Computed values

Within WC, the (100) face of LaCuNiGe$_{2}$ (I$\bar{4}$m2) (film 6.3 angstroms in thickness) (remark: doubtful: it includes the strain energy of another functional's geometry) is found to have a surface energy γ of 1.65 J/m^2.
A $\mathrm{Sb_{As}}$ center in MgSiPAs (I2$_{1}$2$_{1}$2$_{1}$) (substituted fraction x = 1/10) was studied in vdW-DF-cx (remark: doubtful: it includes the strain energy of another functional's geometry), where its ΔE$_{sub}$ equals 0.80 eV.
V$_{16}$ON (Cmmm) was studied in PET-OMAD-S (machine-learned potential), where its polycrystalline transverse sound velocity equals 2.991 km s⁻¹ and its Debye temperature (elastic) equals 436.4 K.
Within DFT (r2SCAN), a neutral $\mathrm{Ag_{Sr}}$ center in Sr$_{2}$AgAuO$_{4}$ (C2/m) (supercell size: 24 atoms) is found to have a largest local magnetic moment (spin contribution) of 0.200 μ_B.
A neutral $\mathrm{Va_{Se}}$ center (next to 4 Mo) in Chevrel-phase Mo$_{6}$AgSe$_{8}$ (supercell size: 30 atoms) was studied in DFT (r2SCAN), where its DOS within ~0.4 eV of E$_{F}$ equals 0.514 states/eV per atom.
The (11$\bar{2}$0) face of Sc$_{3}$Zn$_{2}$Ga (P$\bar{3}$m1) (film 4.7 angstroms in thickness) was studied in DFT (PBEsol), where its workfunction equals 3.69 eV.
Ga4N2PSb (Amm2) was studied in DFT (PBEsol), where its DOS within ~0.4 eV of E$_{F}$ equals 0.154 states/eV per atom.
A $\mathrm{Zn_{In}}$ center in Ca$_{3}$Pt$_{8}$In (R3m) (substituted fraction x = 1/4) was studied in DFT (PBEsol), where its ΔE$_{sub}$ equals 0.59 eV.
Within HSE12s, La2Ir4AsP3 (P-4m2) is found to have a DOS within ~0.4 eV of E$_{F}$ of 0.295 states/eV per atom.
Within DFT (r2SCAN), Rb$_{4}$HfTe$_{4}$ (I$\bar{4}$2m) is found to have an atomic volume of 46.2 Å³ per atom.
Li$_{12}$Ta$_{3}$BiO$_{16}$ (R3m) was studied in SCAN (remark: doubtful: it includes the strain energy of another functional's geometry), where its formation energy equals -2.48 eV atom⁻¹.
Within DFT (PBEsol), neutral interstitial S (S_i) in rhombohedral SrCaY4S8 (R3m) (28-atom supercell) is found to have a calculated maximum gap around the Fermi energy of 2.023 eV and a calculated energy of the lowest unoccupied state relative to the highest occupied state of 2.023 eV.
The (110) surface of ScHfN2 (P4/mmm) (11.2 Å film) was studied in DFT (LDA), where its workfunction equals 2.31 eV.
Sr2Rh (Fm-3m) was studied in hybrid DFT (HSE06), where its DOS within ~0.2 eV of E$_{F}$ equals 0.822 states/eV per atom and its mean Fermi velocity ⟨v$_{F}$⟩ equals 3.982 10⁵ m/s.
The (010) face of Cd$_{3}$Zn$_{2}$SeTe$_{4}$ (Imm2) (film 8.8 angstroms in thickness) was studied in hybrid DFT (HSE06), where its mean nearest-neighbor separation equals 2.652 angstrom, its film thickness t from the outermost nuclear positions equals 7.496 angstrom and its shortest interatomic distance d$_{min}$ equals 2.497 angstrom.
Within r2SCAN+SOC, Sr$_{2}$Ga$_{3}$ (Cmcm) is found to have an atomic volume of 27.9 Å³ per atom.